| Formula | System | Method | Result |
|---|---|---|---|
| gaseous ScCl3⁻ | doublet, anion of: scandium trichloride | ωB97X-D3(BJ) | Sc–Cl distance (center to ligand) 2.396 Å; angle Cl-Sc-Cl 120 deg |
| product-side complex on the gas-phase ligand-exchange pathway from ScCl₃ + AlI₃ to ScCl₂I + AlClI₂ | singlet state | ωB97X-D3(BJ) | scandium–chlorine distance for the bond that the reaction cleaves 2.45 Å; scandium-chlorine bond order from Mayer analysis for the bond that the reaction breaks 0.63; aluminum–iodine distance for the bond that the reaction cleaves 4.88 Å; aluminum-iodine bond order from Mayer analysis for the bond that the reaction breaks 0.00; r(Sc–I) for the bond made in the reaction 2.60 Å; Mayer bond index of the Sc-I bond that the reaction creates 1.21 |
| reactant-side complex (gas-phase protolysis, ScCl₃ + N₂H₄ → Sc(NH₂NH)Cl₂ + HCl) | singlet state | ωB97X-D3(BJ) | scandium–chlorine distance for the bond that the reaction cleaves 2.31 Å; scandium-chlorine bond order from Mayer analysis for the bond that the reaction breaks 0.99; hydrogen–nitrogen distance for the bond that the reaction cleaves 1.02 Å; hydrogen-nitrogen bond order from Mayer analysis for the bond that the reaction breaks 0.98; r(Sc–N) for the bond made in the reaction 2.22 Å; Mayer bond index of the Sc-N bond that the reaction creates 0.54 |